First-principles data

At the r2SCAN level, strontium yttrium oxide (Cmcm) shows an energy separation between the two highest valence bands of 0.04 eV.

According to r2SCAN+rVV10, C6H4CdN2O4S3 (P212121) has an energy separation between the two highest valence bands of 0.00 eV.

At the r2SCAN level, NaIn(BF₄)₂ (P3̄) shows an energy separation between the two highest valence bands of 2.47 eV.

At the r2SCAN+rVV10 level, Sb2SeS2 (Pnma) shows an energy separation between the two highest valence bands of 0.00 eV.

At the r2SCAN+rVV10 level, barium bromosilicate (C2/c) shows an energy separation between the two highest valence bands of 0.01 eV.

At the r2SCAN level, tungsten trioxide (Im3̄) shows an energy separation between the two highest valence bands of 0.00 eV.

According to r2SCAN, CsRb₂CdH₅ (I4/mcm) has an energy separation between the two highest valence bands of 0.88 eV.

At the r2SCAN+rVV10 level, CsYBe₂Cl₈ (R3̄) shows an energy separation between the two highest valence bands of 0.00 eV.

According to r2SCAN, RaHf(BO₃)₂ (R3̄c) has an energy separation between the two highest valence bands of 0.00 eV.

According to r2SCAN+rVV10, Rb2TiIBr5 (I4mm) has an energy separation between the two highest valence bands of 0.00 eV.

According to r2SCAN, BaAsF5 (P-1) has an energy separation between the two highest valence bands of 0.00 eV.

According to r2SCAN, lanthanum heptatantalate (P6̄c2) has an energy separation between the two highest valence bands of 0.00 eV.

According to r2SCAN+rVV10, Cs₂PdBrCl₃ (Amm2) has an energy separation between the two highest valence bands of 0.02 eV.

According to r2SCAN, TlPd₂S₃ (R3̄m) has an energy separation between the two highest valence bands of 0.36 eV.

According to r2SCAN+U, P2-sodium cobalt oxide has an energy separation between the two highest valence bands of 0.05 eV.

According to r2SCAN+rVV10, Nb₃SeICl₆ (P3m1) has an energy separation between the two highest valence bands of 0.01 eV.